When the neutral Ba_Cd defect (site 1 of 2) in ordered Ba0.5Sr0.5Cd2As2 in P-3m1, No. 164 (supercell of 30 atoms) is calculated with TPSS, the calculated max. energy gap near EF is 0.392 eV and the calculated occupied-unoccupied gap is 0.392 eV. When the P_S defect in zinc sulfide in I-4m2, No. 119 (doped with 25% phosphorus and biaxially strained by -1% in the (001) plane) is calculated with MS2, the calculated max. energy gap near EF is 2.337 eV and the calculated occupied-unoccupied gap is 0.000 eV. When undoped ZnS (zinc blende, F-43m) is measured, the band gap is 3.7 eV. When the neutral B_Al defect (site 1 of 3) in AlBP2 in P3m1, No. 156 (supercell of 48 atoms) is calculated with r²SCAN, the calculated max. energy gap near EF is 0.817 eV and the calculated occupied-unoccupied gap is 0.817 eV. When TiSnSe4 in P3m1, No. 156 is calculated with r²SCAN, the calculated max. energy gap near EF is 0.246 eV and the calculated occupied-unoccupied gap is 0.246 eV. When Ba2Zr2N3F3 in P-4m2, No. 115 is calculated with HSE06@PBE, the calculated max. energy gap near EF is 3.158 eV and the calculated occupied-unoccupied gap is 3.158 eV. We ran GGA-PBE on ordered Ge0.7Si0.3 in Cm, No. 8 and found that its calculated max. energy gap near EF is 0.344 eV and its calculated occupied-unoccupied gap is 0.344 eV. We ran r²SCAN on alpha-cristobalite silica and found that its calculated max. energy gap near EF is 6.211 eV and its calculated occupied-unoccupied gap is 6.211 eV. As measured, SiO2 (phase not stated) has a band gap of 9.0 eV (300 K). When Ga2AlAs3 in P3m1, No. 156 is calculated with PBE0, the calculated max. energy gap near EF is 2.027 eV and the calculated occupied-unoccupied gap is 2.027 eV. When zinc-blende gallium nitride in F-43m, No. 216 is calculated with GGA-PBEsol, the calculated max. energy gap near EF is 1.741 eV and the calculated occupied-unoccupied gap is 1.741 eV. Experimentally, it has a band gap of 3.3 eV (zincblende, 0 K, direct). When the neutral Mg_Zn defect in ordered Mg0.2Zn0.8O in I-4, No. 82 (supercell of 30 atoms) is calculated with GGA-PBEsol, the calculated max. energy gap near EF is 1.256 eV and the calculated occupied-unoccupied gap is 1.256 eV. In experiments on Mg0.2Zn0.8O (alloy, wurtzite, P63mc), the optical gap is 3.75 eV (film, 300 K, nominal composition, Mg fraction 0.1725 by EDX, Tauc plot of absorption). We ran GFN1-xTB (tight binding) on the neutral S_Se defect (site 3 of 3) in ordered WS1.25Se0.75 in P1, No. 1 (supercell of 24 atoms) and found that its calculated max. energy gap near EF is 1.653 eV and its calculated occupied-unoccupied gap is 1.653 eV. We ran PBE0@PBE on ordered Sn0.5Ge0.5O2 in Pmn2_1, No. 31 and found that its calculated max. energy gap near EF is 3.511 eV and its calculated occupied-unoccupied gap is 3.511 eV.